Calculations on an isolated pair of neutral H and Pb atoms (lowest electronic state found) with scalar-relativistic r2SCAN yield a highest occupied molecular orbital energy at a separation of 0.07 Å of -5.49 eV, a highest occupied molecular orbital energy at a separation of 0.1 Å of -5.49 eV, a highest occupied molecular orbital energy at a separation of 0.125 Å of -5.47 eV, a highest occupied molecular orbital energy at a separation of 0.15 Å of -5.45 eV, a highest occupied molecular orbital energy at a separation of 0.2 Å of -5.44 eV and a highest occupied molecular orbital energy at a separation of 0.25 Å of -5.42 eV.
Calculations on an isolated Y⁰–Ag⁰ atom pair (energetically most favorable electronic state identified) with scalar-relativistic r2SCAN yield a highest occupied molecular orbital energy at a separation of 2.2 Å of -3.53 eV and a highest occupied molecular orbital energy at a separation of 2.4 Å of -3.60 eV.
Calculations on an isolated Mo⁰–Lu⁰ atom pair (energetically most favorable electronic state identified) with scalar-relativistic r2SCAN yield a highest occupied molecular orbital energy at a separation of 0.8 Å of -5.58 eV, a highest occupied molecular orbital energy at a separation of 0.9 Å of -4.60 eV, a highest occupied molecular orbital energy at a separation of 1 Å of -4.13 eV, a highest occupied molecular orbital energy at a separation of 1.1 Å of -3.89 eV, a highest occupied molecular orbital energy at a separation of 1.2 Å of -3.79 eV and a highest occupied molecular orbital energy at a separation of 1.3 Å of -3.73 eV.
Calculations on an isolated Rb⁰–Sr⁰ atom pair (energetically most favorable electronic state identified) with scalar-relativistic r2SCAN yield a highest occupied molecular orbital energy at a separation of 1.3 Å of -3.35 eV, a highest occupied molecular orbital energy at a separation of 1.4 Å of -2.64 eV, a highest occupied molecular orbital energy at a separation of 1.5 Å of -2.23 eV, a highest occupied molecular orbital energy at a separation of 1.6 Å of -1.97 eV, a highest occupied molecular orbital energy at a separation of 1.8 Å of -1.74 eV and a highest occupied molecular orbital energy at a separation of 2 Å of -1.89 eV.
With scalar-relativistic r2SCAN, we obtain for an isolated pair of neutral Zn and Hg atoms (lowest electronic state found) a highest occupied molecular orbital energy at a separation of 1.4 Å of -4.14 eV, a highest occupied molecular orbital energy at a separation of 1.5 Å of -4.26 eV, a highest occupied molecular orbital energy at a separation of 1.6 Å of -4.38 eV, a highest occupied molecular orbital energy at a separation of 1.8 Å of -4.59 eV, a highest occupied molecular orbital energy at a separation of 2 Å of -4.79 eV and a highest occupied molecular orbital energy at a separation of 2.2 Å of -4.98 eV.
Calculations on an isolated C⁰–Au⁰ atom pair (energetically most favorable electronic state identified) with scalar-relativistic r2SCAN yield a highest occupied molecular orbital energy at a separation of 0.2 Å of -5.47 eV, a highest occupied molecular orbital energy at a separation of 0.25 Å of -5.41 eV, a highest occupied molecular orbital energy at a separation of 0.3 Å of -5.06 eV, a highest occupied molecular orbital energy at a separation of 0.35 Å of -4.74 eV, a highest occupied molecular orbital energy at a separation of 0.4 Å of -4.59 eV and a highest occupied molecular orbital energy at a separation of 0.45 Å of -4.50 eV.
With scalar-relativistic r2SCAN, we obtain for an isolated As⁰–Lu⁰ atom pair (energetically most favorable electronic state identified) a highest occupied molecular orbital energy at a separation of 1.4 Å of -4.15 eV, a highest occupied molecular orbital energy at a separation of 1.5 Å of -4.20 eV, a highest occupied molecular orbital energy at a separation of 1.6 Å of -4.29 eV, a highest occupied molecular orbital energy at a separation of 1.8 Å of -4.41 eV, a highest occupied molecular orbital energy at a separation of 2 Å of -4.76 eV and a highest occupied molecular orbital energy at a separation of 2.2 Å of -4.61 eV.
With scalar-relativistic r2SCAN, we obtain for an isolated B⁰–In⁰ atom pair (energetically most favorable electronic state identified) a highest occupied molecular orbital energy at a separation of 0.125 Å of -7.71 eV, a highest occupied molecular orbital energy at a separation of 0.15 Å of -7.66 eV, a highest occupied molecular orbital energy at a separation of 0.2 Å of -5.42 eV, a highest occupied molecular orbital energy at a separation of 0.25 Å of -5.46 eV, a highest occupied molecular orbital energy at a separation of 0.3 Å of -5.61 eV and a highest occupied molecular orbital energy at a separation of 0.35 Å of -5.73 eV.
With scalar-relativistic r2SCAN, we obtain for an isolated Cl⁰–Rb⁰ atom pair (energetically most favorable electronic state identified) a highest occupied molecular orbital energy at a separation of 1.8 Å of -3.53 eV, a highest occupied molecular orbital energy at a separation of 2 Å of -4.52 eV and a highest occupied molecular orbital energy at a separation of 2.2 Å of -5.08 eV.
With scalar-relativistic r2SCAN, we obtain for an isolated He⁰–Cs⁰ atom pair (energetically most favorable electronic state identified) a highest occupied molecular orbital energy at a separation of 0.8 Å of -2.54 eV, a highest occupied molecular orbital energy at a separation of 0.9 Å of -2.61 eV, a highest occupied molecular orbital energy at a separation of 1 Å of -2.63 eV, a highest occupied molecular orbital energy at a separation of 1.1 Å of -2.60 eV, a highest occupied molecular orbital energy at a separation of 1.2 Å of -2.52 eV and a highest occupied molecular orbital energy at a separation of 1.3 Å of -2.44 eV.
With scalar-relativistic r2SCAN, we obtain for an isolated pair of neutral Cl and Br atoms (lowest electronic state found) a highest occupied molecular orbital energy at a separation of 0.2 Å of -4.77 eV, a highest occupied molecular orbital energy at a separation of 0.25 Å of -4.09 eV, a highest occupied molecular orbital energy at a separation of 0.3 Å of -5.88 eV, a highest occupied molecular orbital energy at a separation of 0.35 Å of -5.08 eV, a highest occupied molecular orbital energy at a separation of 0.4 Å of -4.08 eV and a highest occupied molecular orbital energy at a separation of 0.45 Å of -3.21 eV.
With scalar-relativistic r2SCAN, we obtain for an isolated Mn⁰–Sb⁰ atom pair (energetically most favorable electronic state identified) a highest occupied molecular orbital energy at a separation of 1.3 Å of -5.09 eV, a highest occupied molecular orbital energy at a separation of 1.4 Å of -5.00 eV, a highest occupied molecular orbital energy at a separation of 1.5 Å of -4.78 eV, a highest occupied molecular orbital energy at a separation of 1.6 Å of -4.66 eV, a highest occupied molecular orbital energy at a separation of 1.8 Å of -4.37 eV and a highest occupied molecular orbital energy at a separation of 2 Å of -4.33 eV.